DFT results

Calculations on tetragonal Ga3Np (P4/mmm) with BEEF-vdW (remark: not the ground state) yield a V/N of 20.0 Å³ per atom.
Calculations on TaZrSe2 (P63/mmc) with HSE06 hybrid DFT yield a lowest zone-centre optic mode frequency (negative when imaginary) of 11.53 1/cm.
With DFT-LDA, we obtain for FeB-type BMn (Pnma) a density of electronic states g(E) within roughly 0.2 eV on either side of the Fermi level of 0.764 states/eV per atom, a spin polarisation of the electronic states near the Fermi level of 33.66 % and a maximum local spin moment of 1.728 μB.
Calculations on monoclinic AsLiSeTe (Cm) with HSE03 yield a computed band-gap energy of 0.20 eV.